Crystal & Space group & Case & Functional & Remark & Result \\
\hline
MgPd2Ga & P63/mmc & - & r²SCAN & - & a-axis lattice constant 4.256 Å; unit cell dimension c 8.432 Å \\
AsRuSb & P2₁/c & (010)-oriented surface, 16.1-Å-thick slab & HSE & - & calculated minimum direct band gap 0.640 eV \\
Mg4ZnGa & P4/mmm & (110) surface, 9.2 Å film & vdW-DF-C09 & - & work function φ 3.41 eV \\
AlP₃Si & Pnma & - & revTPSS & doubtful: it includes the strain energy of another functional's geometry & E_form -0.35 eV atom⁻¹ \\
FeNi₉Pt₂ & P4/mmm & Ga-on-Pt substitution, substitution level 1/8 & r²SCAN & - & a-axis lattice constant 3.588 Å; unit cell dimension c 10.71 Å; average distance from the dopant site to its 12 nearest neighbors 2.534 Å; ΔV/V (per-atom volumes) -0.491 % \\
Cs₂H₆Si & P3̄m1 & (112̄0)-oriented surface, 11.5-Å-thick slab & HISS+SOC & doubtful: it includes the strain energy of another functional's geometry & surface energy 0.29 J m⁻² \\
GaMg₆O₈ & Fm3̄m & - & GGA-PBEsol & - & density of states within about 0.4 eV of the Fermi energy 0.556 states/eV per atom \\
Al₁₁LaMn & P1̄ & Zn-on-Al substitution (next to 10 Al), substitution level 1/22 & LDA & - & density of states within about 0.4 eV of the Fermi energy 0.452 states/eV per atom \\
Mo₇W₅ & P2/m & neutral W vacancy defect (site 3 of 4), W-rich environment, 24 atoms per supercell & HSE & doubtful: it includes the strain energy of another functional's geometry & E_form 3.95 eV \\
PS₂Sc₄Si & I4̄m2 & (100)-oriented surface, 7.9-Å-thick slab & GGA-PBEsol & doubtful & density of states within about 0.2 eV of the Fermi energy 0.311 states/eV per atom \\
AgBi₂ClSe₃ & P2₁/m & (010)-oriented surface, 6.1-Å-thick slab & LDA & doubtful: it includes the strain energy of another functional's geometry & surface energy 0.59 J m⁻² \\
SrCaSi4 & I-4m2 & (100) surface, 8.6 Å film & r²SCAN+SOC & - & density of states within about 0.2 eV of the Fermi energy 0.326 states/eV per atom \\